Simulation summary

the reaction Ti(NH3)F2* → Ti(NH2)F2* + H* on N/Ti-terminated TiN(100) was studied in rev-vdW-DF2 (remark: this method puts whole depositions too far uphill), where its ΔE_rxn (species adsorbed separately) equals -0.09 eV.
Within rev-vdW-DF2, *SiH3N(CH3)2 → *SiH2N(CH3)2 + *H over Mo(111) (remark: not checked against measurements) is found to have a ΔE_rxn (species adsorbed separately) of -1.57 eV.
Within optB88-vdW//rev-vdW-DF2, the reaction Ru(Me-amd)2(CO)2* → Ru(Me-amd)(CO)2* + Me-amd* on Ru(0001) (Me-amd: N,N'-dimethylacetamidinate) (remark: this method puts whole depositions too far uphill) is found to have a ΔE_rxn (species adsorbed separately) of -1.69 eV.
Within r2SCAN+rVV10//rev-vdW-DF2, c-[CH(O)CHCH2CH2CHCH]* + O* → c-[CH(O)CHCH2CHCHCH]* + OH* on Ir(211) (remark: not checked against measurements) is found to have a ΔE_rxn (species adsorbed separately) of -0.58 eV.
Within RPBE//rev-vdW-DF2, Al–ligand bond scission in adsorbed Al(CH3CH(CH2)CH3)3F yielding surface-bound Al(CH3CH(CH2)CH3)2F and CH3CH(CH2)CH3 fragments on Al/Ir-terminated IrAl(110) (remark: this method puts whole depositions too far uphill; a bond is so stretched that an adsorbate may be little more than its pieces) is found to have a ΔE_rxn (species adsorbed separately) of -1.10 eV.
Within optB88-vdW//rev-vdW-DF2, the TiSi(210) surface reaction TiCl2* → TiCl* + Cl* (Si-terminated slab, cell edges b < c < a) (remark: this method puts whole depositions too far uphill) is found to have a ΔE_rxn (species adsorbed separately) of 1.09 eV.
Within r2SCAN+rVV10, the reaction O-H* + O-Ti(NMe2)3* → (O)2Ti(NMe2)2* + HNMe2 (later ligand exchange; following O-H* + Ti(NMe2)4 → O-Ti(NMe2)3* + HNMe2; the grafted Ti is bonded to one O of the surface) on hydroxylated anatase TiO2(001) with 4.7 terminal OH/nm² (1.28 nm² surface cell) (remark: not checked against measurements; may be largely strain) is found to have a net reaction energy to the desorbed, separated products of -0.10 eV, a reaction energy to the adsorbed products, before desorption of -0.44 eV and an E_des (product) of 0.34 eV.
The reaction Cl* + H* → HCl(g) (recombinative desorption) at neighbouring atoms of two dimers in one row (Si-Cl and Si-H) on Si(001)-(2×1) with H on the surrounding sites and one Sb atom in the nearest non-bonded equivalent top-layer site (hydrogen-free antimony atom, 2.36 nm² lateral cell) was studied in RPBE//r2SCAN+rVV10 (remark: not checked against measurements), where its net reaction energy to the desorbed, separated products equals 2.75 eV, its reaction energy to the adsorbed products, before desorption equals 2.88 eV and its E_des (product) equals -0.13 eV.
The etch step (*N)2(*NH)SiF + PF5(g) → (*N)2SiF2···*NH(PF4) (PF5 adding across the Si-N back bond (to *NH)) on β-Si3N4(0001) with 6.0 NH2 and 6.0 NH per nm² (1.50 nm² cell) was studied in HSE06-D3(BJ)//r2SCAN+rVV10 with a ωB97M-V cluster correction (remark: not checked against measurements; other bonds change too), where its product energy relative to the separated reactants equals 3.83 eV.
Within r2SCAN+rVV10, the etch step CCl4(g) → CCl (on 4 Nb) + 3 Cl (each on 3 Nb) (CCl4 breaking its C-Cl bond) on bare Nb(110) (1.23 nm² cell) (remark: not checked against measurements) is found to have a reaction energy relative to the separated reactants of -11.49 eV.
Within ωB97M-V//r2SCAN+rVV10, the reaction O-H* + Ru(C6H6)(chd) → O-Ru(C6H6)(chd·H)* (Ru(C6H6)(chd) = (benzene)(1,3-cyclohexadiene)ruthenium) at a full inhibitor layer of bis(dimethylamino)dimethylsilane (bound by SiMe2(NMe2)2 + H* → SiC4H12N* + C2H7N; 2.1 per nm²), less one molecule per cell, on a-SiO2 with a surface OH coverage of 4.1 per nm² (1.45 nm² supercell) (remark: not checked against measurements; one patch of a glass that a learned potential made; the reference layer relaxed to a lower form; the slab has a lower form) is found to have a ΔE, separated reactants → adsorbed products of -0.50 eV.
The reaction Si-O + H2S → Si-SH + H-O of one molecule with one Si-O bond in OSG (SiCOH) with two methyl groups per three Si atoms (modeled as Si27C18O45H54) (at a typical Si–O–Si linkage of 148°, breaking bond 1.63 Å, target Si bonded to 3 O and 1 C, leaving O to 2 Si) was studied in PBE0-D3(BJ) on r2SCAN+rVV10 geometries (remark: the same calculation in r2SCAN+rVV10 missed its lab check on reaction energies; the glass is a bond-switching model), where its reaction energy relative to the gas-phase molecule and the pristine glass (negative = exothermic) equals 0.69 eV.
Within rev-vdW-DF2//r2SCAN+rVV10, the reaction Si-H* + Si3H8 → Si-SiH3* + SiH3(SiH3) on H-passivated Si(100)-2×1 with each dimer atom bonded to one H (1.18 nm² supercell) (remark: not checked against measurements) is found to have a ΔE, separated reactants → adsorbed products of -0.46 eV, a reaction energy including product desorption, relative to the separated reactants of -0.26 eV and a byproduct desorption energy, E_des of 0.20 eV.
Within rev-vdW-DF2//r2SCAN+rVV10, the etch step *HfCl + HCl(g) → *HfCl-Cl + H (on 1 O) (HCl splitting its H-Cl bond; once the site has reacted with 1 HCl) on bare monoclinic HfO2(-111) (1.31 nm² cell) (remark: not checked against measurements; other bonds change too; the product isn't quite the equation's) is found to have a reaction energy relative to the separated reactants of -0.81 eV.
Within optB88-vdW//r2SCAN+rVV10, the reaction Ru(tmm)(CO)3 → Ru(tmm)(CO)2* + CO (Ru(tmm)(CO)3 = tricarbonyl(trimethylenemethane)ruthenium) at a full inhibitor layer of 3-hexyne (bound by hexyne + H* → C6H11*; 3.0 per nm²), less one molecule per cell, on hydroxylated monoclinic ZrO2 (-111) surface with a bridging OH density of 4.5 nm⁻² (1.33 nm² supercell) (remark: not checked against measurements; the reference layer relaxed to a lower form) is found to have a ΔE, separated reactants → adsorbed products of 0.97 eV.
The reaction [C4H10O3P]* + HfCl4 → Cl* + [C4H10O3P]HfCl3* at a full inhibitor layer of butylphosphonic acid (bound by BuPO3H2 → PC4H10O3* + ½ H2; 5.4 per nm²) on Cu (111), bare (1.48 nm² supercell) was studied in r2SCAN+rVV10 (remark: not checked against measurements; includes a rearrangement of the surface), where its ΔE, separated reactants → adsorbed products equals -0.11 eV.
Within r2SCAN on r2SCAN+rVV10 geometries, the reaction Si-N + NH3 → Si-NH2 + H-N of one molecule with one Si-N bond in H-containing amorphous SiOCN (11 at.% H, simulated as Si40O40N18C10H14) (one representative 1.73 Å bond forming Si–N–Si angles of 116° and 118°, with 2 O, 1 N and 1 C ligands on the attacked Si and 3 Si on the leaving N) (remark: the same calculation in r2SCAN+rVV10 missed its lab check on reaction energies; the glass is a bond-switching model; the attacked bond doesn't fully break) is found to have a reaction energy relative to the gas-phase molecule and the pristine glass (negative = exothermic) of 1.94 eV.
Within optB88-vdW//rev-vdW-DF2, the reaction Al(CH3CH(CH2)CH3)2(Cp)* → Al(CH3CH(CH2)CH3)2* + (Cp)* on Al-terminated Al3Ta(110) (remark: this method puts whole depositions too far uphill) is found to have a ΔE_rxn (species adsorbed separately) of -0.63 eV.
Within optB88-vdW//rev-vdW-DF2, the reaction AlH(N(CH3)2)* → Al(N(CH3)2)* + H* on Al/Rh-terminated RhAl(110) (remark: this method puts whole depositions too far uphill) is found to have a ΔE_rxn (species adsorbed separately) of -0.08 eV.
bond cleavage in adsorbed CH2CH yielding C2H2* + H* on the Mo/Si termination of tetragonal MoSi2(110) was studied in optB88-vdW//rev-vdW-DF2 (remark: not checked against measurements), where its ΔE_rxn (species adsorbed separately) equals -0.38 eV.
The etch step F2(g) → 2 F (together on the site's own Si), with the surface's Ge-Si and Si-H parted (the first reaction of F2 near the Si-Ge dimer bond of (*Ge)2(*GeH)SiH) on 2×1-reconstructed Si0.5Ge0.5(100) surface, one H per dimer atom (bonded neighbors of one Ge in the initial state: H (1.54 Å), Si (2.40 Å), Si (2.41 Å), Si (2.44 Å), lateral cell area 1.22 nm²) was studied in HSE06-D3(BJ)//r2SCAN+rVV10 (remark: not checked against measurements; one random arrangement of the alloy; other bonds change too), where its reaction energy relative to the separated reactants equals -7.15 eV.
The reaction Hf-O + H2O → Hf-OH + H-O of one molecule with one Hf-O bond in Hf2Si2O5N2 with an amorphous structure (minimum over the sampled bonds of this type) was studied in PBE0-D3(BJ) on r2SCAN+rVV10 geometries (remark: the same calculation in r2SCAN+rVV10 missed its lab check on reaction energies; a learned potential made the glass; the search is unsure in glasses with a metal; the attacked bond doesn't fully break), where its reaction energy relative to the gas-phase molecule and the pristine glass (negative = exothermic) equals -2.24 eV.
Within r2SCAN on r2SCAN+rVV10 geometries, the reaction Si-O + HCl → Si-Cl + H-O of one molecule with one Si-O bond in amorphous silicon oxycarbide with 9% C and no H (modelled as Si42C10O64) (at one 1.66 Å bond picked as typical, with the attacked Si bonded to 3 O and 1 C, and the leaving O to 2 Si at an angle of 129° to the bond) (remark: the same calculation in r2SCAN+rVV10 missed its lab check on reaction energies; the glass is a bond-switching model) is found to have a reaction energy relative to the gas-phase molecule and the pristine glass (negative = exothermic) of 1.52 eV.
Within rev-vdW-DF2, loss of one Cl atom from adsorbed SiCl2CH3 to the surface, forming SiClCH3* and Cl*, on Si-terminated NiSi2(111) (remark: not checked against measurements) is found to have a ΔE_rxn (species adsorbed separately) of 0.16 eV.